First-principles data

[r²SCAN] LaNi₄In₆ intermetallic in I4̄2m, #121, (001) surface plane, 4.7 Å thick: vacuum work function = 4.19 eV
[LDA] YGeS(101) in P4/nmm, #129, 10.3 Å thick: vacuum work function = 4.54 eV
[HSE] CoNi₃ intermetallic in R3̄m, #166, (112̄0) surface plane, 7.3 Å thick (remark: doubtful): vacuum work function = 4.13 eV
[SG4] niobium nickel arsenide (NbNiAs) in Pnma, #62, (001) surface plane, 3.6 Å thick: vacuum work function = 3.83 eV
[r²SCAN] magnesium titanium nitride (MgTi₄N₅) in Immm, #71, (010) surface plane, 4.2 Å thick: vacuum work function = 2.57 eV
[HSE] Cu₂NiAsS₄(100) in I4̄2m, #121, 5.2 Å thick: vacuum work function = 5.35 eV
[r²SCAN] Ir₃Rh intermetallic in Pm3̄m, #221, (111) surface plane, 13.2 Å thick: vacuum work function = 5.43 eV
[rev-vdW-DF2] LaIrIn₂ intermetallic in Cmcm, #63, (001) surface plane, 16.3 Å thick: vacuum work function = 3.99 eV
[GGA-PBEsol] niobium selenide (Nb₂Se₃), Ta atom occupying a Nb lattice site (Ta(Nb)) (site 1 of 2) in a sheet, 1 out of 14 (remark: doubtful): vacuum work function = 5.13 eV
[WC] ScPd₂In₂ intermetallic in P3̄m1, #164, (0001) surface plane, 16.4 Å thick: vacuum work function = 4.10 eV
[LDA] MgZrIrAl in F-43m, (110) surface, 11.3 Å film: vacuum work function = 3.94 eV
[HSE] SrLaIn intermetallic in P6₃/mmc, #194, (101̄0) surface plane, 9.7 Å thick (remark: doubtful: the k-mesh, or the interpolation on it, may be too coarse): vacuum work function = 3.26 eV
[HSE] zirconium titanium carbide (Zr₅TiC₆) in C2/m, #12, (100) surface plane, 13.8 Å thick: vacuum work function = 4.04 eV
[GGA-PBEsol] hafnium nitride (Hf₃N) in R3̄c, #167, (112̄0) surface plane, 11.0 Å thick: vacuum work function = 3.33 eV
[r²SCAN] titanium platinum gallium antimonide (Ti₂Pt₂GaSb) in I4̄2d, #122, (110) surface plane, 8.6 Å thick: vacuum work function = 4.22 eV
[LDA] Ti₂NbSn intermetallic in Cmcm, #63, (010) surface plane, 9.6 Å thick: vacuum work function = 4.41 eV
[AM05] HfNi₂Cu intermetallic in I4/mmm, #139, (100) surface plane, 7.5 Å thick: vacuum work function = 3.77 eV
[GGA-PBEsol] scandium bismuth sulfide (ScBiS₂), (010)-oriented film, thickness ≈ 7 Å, indexed as {11-20} in the underlying hexagonal cell (remark: doubtful): vacuum work function = 4.06 eV
[HSE] RhPtNiGa in F-43m, (110) surface, 4.2 Å film (remark: doubtful): vacuum work function = 4.75 eV
[GGA-PBEsol] CaRu₂GeAs(100) in I4mm, #107, 6.3 Å thick: vacuum work function = 4.27 eV
[BEEF-vdW] Hf₃ZrSeTe₇, Bi atom occupying a Hf lattice site (Bi(Hf)) (site 1 of 3) in a sheet, 1 out of 12 (remark: doubtful): vacuum work function = 5.22 eV
[HISS] Au2SnBi in Pmmn, (001) surface, 7.8 Å film: vacuum work function = 4.58 eV
[vdW-DF3-opt2] MgY₂Ga₂ intermetallic in P4/mbm, #127, (100) surface plane, 11.0 Å thick: vacuum work function = 3.43 eV
[HISS] lanthanum rhodium phosphide (LaRh₂P₂) in P4/nmm, #129, (100) surface plane, 10.4 Å thick (remark: doubtful): vacuum work function = 4.01 eV
[GGA-PBEsol] Ba₃Ag₂Sn₂ intermetallic in C2/m, #12, (010) surface plane, 4.9 Å thick: vacuum work function = 1.88 eV
[mBEEF] Pt₄CuGa intermetallic in C2/m, #12, (110) surface plane, 10.8 Å thick: vacuum work function = 5.00 eV
[HISS+SOC] SrMgPdAg intermetallic in R3m, #160, (112̄0) surface plane, 11.5 Å thick: vacuum work function = 3.25 eV
[GGA-PBEsol] Mg₆Pd₂Cu intermetallic in P3̄m1, #164, (112̄0) surface plane, 9.1 Å thick: vacuum work function = 3.90 eV
[r²SCAN+SOC] Ti₈Ta₆Al intermetallic in R3̄, #148, (0001) surface plane, 11.2 Å thick: vacuum work function = 3.45 eV
[r²SCAN] hafnium zirconium copper silicide (HfZrCuSi₄), (001)-oriented film, thickness t ≈ 7 Å (ordered-cell indices): vacuum work function = 4.34 eV
[HSE] zirconium tantalum selenide (Zr₃TaSe₈), neutral vacancy on the Se sublattice (V(Se)) (site 3 of 4) in a sheet, calculated in a cell of 36 atoms (remark: doubtful): vacuum work function = 4.92 eV
[r²SCAN] magnesium aluminum boride (MgAlB₄) in P6/mmm, #191, (112̄0) surface plane, 4.5 Å thick: vacuum work function = 4.66 eV